DFT results

compound	system	method	remark	energy of the transition state relative to the gas-phase reactant [eV]
surface reaction CH3CH2OH_ads → CH3CHOH_ads + H_ads on Rh(111) with 3.0 × 10¹⁴ cm⁻² of preadsorbed PF3	1.01 nm² cell	optB88-vdW//rev-vdW-DF2	the same calculation in rev-vdW-DF2 missed its lab check on clean surfaces' barriers; any barrier to entering the layer is left out	-0.25
bond-breaking step HCHO* → HCO* + H* on bromine-precovered molybdenum (110), 6.2 Br nm⁻²	1.12 nm² cell	optB88-vdW//rev-vdW-DF2	the same calculation in rev-vdW-DF2 missed its lab check on clean surfaces' barriers; any barrier to entering the layer is left out	-1.34
CH3CH(CH3)OH(ads) → CH3CH(CH3)O(ads) + H(ads) on MeCp-covered Ir(111) (1.9 MeCp/nm²)	1.61 nm² cell	r2SCAN+rVV10//rev-vdW-DF2	the same calculation in rev-vdW-DF2 missed its lab check on clean surfaces' barriers; any barrier to entering the layer is left out	-0.21
reaction Ru(cymene)(chd)* → Ru(chd)* + cymene* on Ru(0001) precovered with 5.0 H per nm²	1.59 nm² cell, chd: 1,3-cyclohexadiene, cymene: p-cymene	rev-vdW-DF2	this method missed its lab check on clean surfaces' barriers; the search may have missed a lower arrangement of the layer; any barrier to entering the layer is left out; DFT didn't follow the whole path	-0.67